{"formula": "orthorhombic Zn₅OS₄", "sg": "Cmc2₁, #36", "xc": "DFT (r2SCAN)", "ΔEf [eV per atom]": -1.07}
{"formula": "tetragonal Pt₂InP", "sg": "P-4m2, #115", "xc": "r²SCAN+rVV10", "ΔEf [eV per atom]": -0.30}
{"formula": "orthorhombic Nd₂Ni₂Sn", "sg": "Immm, #71", "xc": "DFT (PBEsol)", "ΔEf [eV per atom]": -0.53}
{"formula": "tetragonal Pt₅Ag₂In", "sg": "P4/mmm, #123", "xc": "DFT (r2SCAN)", "ΔEf [eV per atom]": -0.18}
{"formula": "tetragonal MnSi₂ (manganese disilicide)", "sg": "I4/mmm, #139", "xc": "DFT (r2SCAN)", "ΔEf [eV per atom]": -0.20}
{"formula": "trigonal In₂Se₃ (diindium triselenide)", "sg": "P31m, #157", "case": "no spin", "lab value": "In2Se3 (phase not stated): formation enthalpy = -326.4 kJ/mol, or -0.6766 eV/atom (298.15 K)", "xc": "r²SCAN+rVV10", "ΔEf [eV per atom]": -0.64}
{"formula": "trigonal La₂Be₃₁Si₂", "sg": "P-3, #147", "xc": "DFT (r2SCAN)", "ΔEf [eV per atom]": -0.08}
{"formula": "orthorhombic Sb₂O₅ (antimony(V) oxide)", "sg": "Pnma, #62", "lab value": "Sb2O5 (C2/c): formation enthalpy = -230 kcal/mol (291 K)", "xc": "DFT (r2SCAN)", "ΔEf [eV per atom]": -1.40}